| compound | space group | system | method | remark | result |
|---|---|---|---|---|---|
| ScGeIO$_6$ | P312 | fixed ScPbIO$_6$ cell | r²SCAN | doubtful: two programs disagree under PBEsol | mean NN distance 1.997 Å |
| K3AsP2 | C2/c | +1.6% uniaxial strain along [100], other dimensions held | vdW-DF | - | energy difference ΔE with respect to the unstrained lattice 0.803 meV atom⁻¹; uniaxial normal stress (compression negative) 0.450 GPa |
| Mn$_2$GeBr$_6$ | P$\bar{3}$1m | P$\bar{3}$1m-type order, 33% pairs of dissimilar atoms | rev-vdW-DF2 | - | volume per atom 27.4 Å³ per atom |
| Ga$_6$Se$_3$S$_2$ | R$\bar{3}$m | - | GGA-PBEsol | - | volume per atom 19.3 Å³ per atom |
| Hf$_3$SiO | Cmcm | at 3 GPa | r²SCAN | - | volume per atom 15.4 Å³ per atom |
| Pb3O4 | P42/mbc | +2% biaxial strain in the (100) plane, other dimensions held | SevenNet-0 (machine-learned potential) | - | energy difference ΔE with respect to the unstrained lattice 3.897 meV atom⁻¹; average in-plane stress (σ$_{xx}$ + σ$_{yy}$)/2 (tensile > 0) 1.533 GPa |
| Cu$_2$CdGeTe$_4$ | I$\bar{4}$2m | +1.5% [110]/[001] shear strain | N12 | - | calculated bandgap 0.00 eV |
| Sr$_2$GaTe$_4$ | P2$_1$/m | - | PET-OMAD-S (machine-learned potential) | - | bulk modulus 28 GPa |